First-principles data

With rev-vdW-DF2, we obtain for the decomposition step of surface-bound cyclic C(CH)CCCHCH(O) to cyclic C(CH)CCCCH(O) plus adsorbed H on Ir(100) a carbon-hydrogen distance in the activated complex (bond being broken) of 1.59 Å, a transition-state imaginary-mode wavenumber with immobile slab atoms, sign dropped of 895 cm⁻¹, a total net Bader charge of the adsorbed species in the TS geometry of -1.23 e and a ZPE difference between transition state and initial state of -0.16 eV. Calculations on the surface reaction CH3C(O)CHCCCH(ads) + O(ads) → CH2C(O)CHCCCH(ads) + OH(ads) on Rh(100) with rev-vdW-DF2 yield a carbon-hydrogen distance in the activated complex (bond being broken) of 1.42 Å, a H–O distance in the transition state, forming bond of 1.41 Å, a transition-state imaginary-mode wavenumber with immobile slab atoms, sign dropped of 1411 cm⁻¹, a total net Bader charge of the adsorbed species in the TS geometry of -1.40 e and a ZPE difference between transition state and initial state of -0.13 eV. With rev-vdW-DF2, we obtain for the reaction Hf(N(CH3)2)* → Hf(CH3NCH2)* + H* on Si-terminated HfSi(210) (axes b < c < a) (remark: the barrier may be too low, as DFT didn't follow the whole path) a carbon-hydrogen distance in the activated complex (bond being broken) of 1.64 Å, a transition-state imaginary-mode wavenumber with immobile slab atoms, sign dropped of 575 cm⁻¹, a total net Bader charge of the adsorbed species in the TS geometry of 0.45 e and a ZPE difference between transition state and initial state of -0.15 eV. Calculations on CH$_{2}$N(CH$_{2}$)CH$_{2}$(ads) → CH$_{2}$N(CH)CH$_{2}$(ads) + H(ads) on the Pt(111) surface with rev-vdW-DF2 yield a carbon-hydrogen distance in the activated complex (bond being broken) of 1.60 Å, a transition-state imaginary-mode wavenumber with immobile slab atoms, sign dropped of 880 cm⁻¹, a total net Bader charge of the adsorbed species in the TS geometry of 0.14 e and a ZPE difference between transition state and initial state of -0.17 eV. With rev-vdW-DF2, we obtain for the reaction Ti(N(CH3)2)2Cl2* → Ti(CH3NCH2)(N(CH3)2)Cl2* + H* on Al-terminated Al3Ti(110) precovered with 8.6 Cl per nm² (1.4 nm² cell) (remark: the surface itself rearranges; may include a further rebuilding of the surface; the layer is metastable) a carbon-hydrogen distance in the activated complex (bond being broken) of 1.89 Å, a transition-state imaginary-mode wavenumber with immobile slab atoms, sign dropped of 380 cm⁻¹, a total net Bader charge of the adsorbed species in the TS geometry of -0.18 e and a ZPE difference between transition state and initial state of -0.12 eV. With rev-vdW-DF2, we obtain for the reaction (CH3)3CNH2* → CH3C(CH2)(CH3)NH2* + H* on Mo(110) precovered with 2.7 CH2CHCH2 per nm² (1.12 nm² cell) a carbon-hydrogen distance in the activated complex (bond being broken) of 1.50 Å, a transition-state imaginary-mode wavenumber with immobile slab atoms, sign dropped of 1143 cm⁻¹, a total net Bader charge of the adsorbed species in the TS geometry of -0.37 e and a ZPE difference between transition state and initial state of -0.16 eV. Calculations on the splitting of adsorbed CH$_{3}$CH$_{2}$CH$_{2}$CH$_{2}$ into adsorbed CH$_{3}$CH$_{2}$CH$_{2}$CH and one hydrogen adatom on the silicon-terminated (210) face of TiSi (axis lengths b < c < a) with rev-vdW-DF2 (remark: the barrier may be too low, as DFT didn't follow the whole path) yield a carbon-hydrogen distance in the activated complex (bond being broken) of 1.61 Å, a transition-state imaginary-mode wavenumber with immobile slab atoms, sign dropped of 614 cm⁻¹, a total net Bader charge of the adsorbed species in the TS geometry of -1.28 e and a ZPE difference between transition state and initial state of -0.14 eV. Calculations on cyclo[C(CH$_{2}$)CHCHCHCH]* + * → cyclo[C(CH$_{2}$)CCHCHCH]* + H* on Al-terminated ZrAl$_{3}$(110) in the D0_23 structure with rev-vdW-DF2 yield a carbon-hydrogen distance in the activated complex (bond being broken) of 1.76 Å, a transition-state imaginary-mode wavenumber with immobile slab atoms, sign dropped of 618 cm⁻¹, a total net Bader charge of the adsorbed species in the TS geometry of -2.65 e and a ZPE difference between transition state and initial state of -0.20 eV. With rev-vdW-DF2, we obtain for the reaction Ni(tmeda)Cl2* → Ni(CH3N(CH3)CH2CHN(CH3)CH3)Cl2* + H* on Al/Ni-terminated NiAl(110) precovered with 7.3 CH3 per nm² (1.64 nm² cell, tmeda: tetramethylethylenediamine) a carbon-hydrogen distance in the activated complex (bond being broken) of 1.99 Å, a transition-state imaginary-mode wavenumber with immobile slab atoms, sign dropped of 719 cm⁻¹, a total net Bader charge of the adsorbed species in the TS geometry of -0.24 e and a ZPE difference between transition state and initial state of -0.23 eV. Calculations on the reaction cyclo[C(CH)CCHCHCH]* → cyclo[C(CH)CCCHCH]* + H* on Al-terminated Ni2Al3(10-11) with rev-vdW-DF2 yield a carbon-hydrogen distance in the activated complex (bond being broken) of 1.73 Å, a transition-state imaginary-mode wavenumber with immobile slab atoms, sign dropped of 933 cm⁻¹, a total net Bader charge of the adsorbed species in the TS geometry of -3.49 e and a ZPE difference between transition state and initial state of -0.19 eV. Calculations on the reaction Mo(C6H6)2* → Mo(cyclo[CCHCHCHCHCH])(C6H6)* + H* on Mo/Si-terminated tetragonal MoSi2(110) with rev-vdW-DF2 yield a carbon-hydrogen distance in the activated complex (bond being broken) of 1.61 Å, a transition-state imaginary-mode wavenumber with immobile slab atoms, sign dropped of 828 cm⁻¹, a total net Bader charge of the adsorbed species in the TS geometry of -0.24 e and a ZPE difference between transition state and initial state of -0.18 eV. Calculations on the splitting of surface-bound Ni(CH$_{2}$CHCH$_{2}$)$_{2}$ into surface-bound Ni(CH$_{2}$CHCH$_{2}$)(CH$_{2}$CHCH) and H on the Ni/Si-terminated (111) face of NiSi already carrying 5.2 CH$_{3}$ adsorbates per square nanometer (surface cell area 1.16 nm²) with rev-vdW-DF2 (remark: the surface itself rearranges; the layer rearranges into a higher form than its reference, and a lower one may exist) yield a carbon-hydrogen distance in the activated complex (bond being broken) of 1.38 Å, a transition-state imaginary-mode wavenumber with immobile slab atoms, sign dropped of 1064 cm⁻¹, a total net Bader charge of the adsorbed species in the TS geometry of -1.88 e and a ZPE difference between transition state and initial state of -0.13 eV. With rev-vdW-DF2, we obtain for the reaction CH2CH* → C2H2* + H* on Al/Ru-terminated RuAl(110) (remark: the saddle is mainly another motion than the bond's breaking) a carbon-hydrogen distance in the activated complex (bond being broken) of 1.16 Å, a transition-state imaginary-mode wavenumber with immobile slab atoms, sign dropped of 212 cm⁻¹, a total net Bader charge of the adsorbed species in the TS geometry of -0.98 e and a ZPE difference between transition state and initial state of -0.06 eV. With rev-vdW-DF2, we obtain for the reaction Co(iPr-dad)* → Co(CH3CH(CH3)NCHCNCH(CH3)CH3)* + H* on Co/Si-terminated CoSi2(110) (iPr-dad: 1,4-diisopropyl-1,4-diazabutadiene) (remark: the barrier may be too low, as DFT didn't follow the whole path; the barrier may be far too high, as the path may not begin at the reactant's lowest pose) a carbon-hydrogen distance in the activated complex (bond being broken) of 1.55 Å, a transition-state imaginary-mode wavenumber with immobile slab atoms, sign dropped of 678 cm⁻¹, a total net Bader charge of the adsorbed species in the TS geometry of -1.42 e and a ZPE difference between transition state and initial state of -0.16 eV. With rev-vdW-DF2, we obtain for CH$_{2}$CHCHC* → CHCHCHC* + H* on Al/Cu-terminated η2-CuAl(001) (axes b < c < a) a carbon-hydrogen distance in the activated complex (bond being broken) of 1.73 Å, a transition-state imaginary-mode wavenumber with immobile slab atoms, sign dropped of 858 cm⁻¹, a total net Bader charge of the adsorbed species in the TS geometry of -2.60 e and a ZPE difference between transition state and initial state of -0.16 eV. Calculations on the elementary step Cu(hfac)(cod)* → Cu(cyclo[CH$_{2}$CH$_{2}$CHCHCH$_{2}$CHCHCH])(hfac)* + H* on θ-CuAl$_{2}$(001) (Al termination) precovered with 3.8 C$_{2}$H$_{5}$/nm² (1.83 nm² cell, cod: 1,5-cyclooctadiene, hfac: hexafluoroacetylacetonate) with rev-vdW-DF2 (remark: the surface itself rearranges; the layer rearranges into a higher form than its reference, and a lower one may exist) yield a carbon-hydrogen distance in the activated complex (bond being broken) of 1.85 Å, a transition-state imaginary-mode wavenumber with immobile slab atoms, sign dropped of 576 cm⁻¹, a total net Bader charge of the adsorbed species in the TS geometry of -3.12 e and a ZPE difference between transition state and initial state of -0.22 eV.